With DFT-HSE06, we obtain for a Se_O center in α-quartz silica (charge -1, spin 1/2, about C1 symmetry, nucleus: O with 2 Si at 1.60 to 1.69 Å, 1.69 Å from the atom with the most spin) (remark: this charge is never the stable one) a p contribution to the site's PAW-sphere spin magnetisation of 0.077 electrons.
Calculations on an O_i center in monoclinic hafnium oxide (charge +1, spin 1/2, about C1 symmetry, nucleus: O with 1 O at 1.38 Å and 3 Hf at 2.17 to 2.34 Å, 1.38 Å from the atom with the most spin) with r2SCAN on HSE06 geometries (remark: in a test radical the isotropic part was over 25% off the all-electron value) yield a ¹⁷O A_iso of -23.7 MHz and an axial component of the ¹⁷O hyperfine tensor, (A∥ − A_iso)/2 of -28.5 MHz.
Calculations on the Cu + Sb system (two neutral atoms in free space) (for the lowest state found, signed by the polarity of the antimony end) with scalar-relativistic r2SCAN yield a dipole moment at a separation of 2.2 Å of -1.91 D.
With CCSD(T)//ωB97X-D3(BJ), we obtain for the gas-phase dissociative ionization e⁻ + SiMe(NMe2)2 → Si(NMe2)2⁺ + CH3 + 2 e⁻ (remark: not checked against measurements) a thermochemical threshold Eth(0 K) of 9.22 eV.
With DFT-r2SCAN, we obtain for an O atom (bonded to 3 In and 1 Ga; 3.62 Å from the defect) at interstitial H (charge +1; as a hydroxyl; nearest metals Ga at 2.4 Å, In at 2.6 Å, In at 2.7 Å, In at 2.8 Å and In at 3.1 Å) in amorphous In-Ga-Zn-O (In:Ga:Zn = 2:1:3) (remark: not checked against measurements; a learned potential made the glass; without the cell's charged background, about 0.2 eV higher per unit of positive charge; with the core hole its sign may differ) an O 1s binding energy shift in the initial-state approximation, relative to the O mean in the pristine film of 0.60 eV and an O 1s binding energy shift in the initial-state approximation, relative to the same atom without the defect of 0.12 eV.
With LAK on r2SCAN geometries, we obtain for an O atom (bonded to 3 In and 1 Ga; 2.70 Å from the defect) at interstitial H (charge -1; as a hydroxyl; nearest metals Ga at 2.4 Å, Zn at 2.6 Å, In at 2.7 Å, Ga at 2.8 Å and In at 2.9 Å) in amorphous In-Ga-Zn-O (In:Ga:Zn = 3:2:1) (remark: such values missed their lab check; a learned potential made the glass; it may ionize in a larger cell; metals trap two of the electrons, and in HSE06 such forms are almost never as stable as charge +1) a nuclear quadrupole coupling constant C_Q of ¹⁷O of -1.23 MHz.
With DFT-r2SCAN, we obtain for interstitial carbon at the coincidence boundary between RhAl(110) and the O-terminated (0001) surface of α-quartz SiO2 (most stable solute position, Γ = 1/1.25 atoms/nm², 10:6 interface supercell, twisted by 0°, SiO2 lattice strained 0.9% and -1.1%) (remark: an idealized interface, with no sites tried inside the SiO2; the partner has distorted) a solute-to-nearest-Rh distance for the C solute of 1.79 Å, a Bader partial charge of the C impurity atom of -0.44 e and a Voronoi atomic volume of segregated C of 13.8 Å^3.
With PBE0-D3(BJ)//ωB97X-D3(BJ), we obtain for the gas-phase ion-pair dissociation e⁻ + C2F5 → C2F4⁺ + F⁻ + e⁻ (parent molecule: pentafluoroethyl radical) (remark: not checked against measurements) a thermochemical threshold Eth(0 K) of 9.63 eV.